Computed values

* tetragonal NPtSSc (P4/mmm, #123): r2SCAN refractive index at 589 nm 1.613, refractive index at 193 nm 1.797, extinction coefficient at 193 nm 1.528
* cubic HfIn4Sc (F-43m, #216): PBEsol (remark: doubtful: two programs disagree under PBEsol) refractive index at 589 nm 3.757